Compound  System  Theory  Remark  Arithmetic mean of the Cl-Hf ICOHP over added Cl atoms bonded to 1 Hf [eV]  Mean BO(Cl–Hf) by ICOBI, added Cl bonded to 1 Hf
amorphous HfO2 with 6.7 OH per nm², after adsorbing 0.8 HCl per nm²  1.20 nm² cell  r2SCAN+rVV10  a rebuilt layer, which a real surface needn't reach; from a provisional projection; one patch of a glass that a learned potential made  -3.40  0.51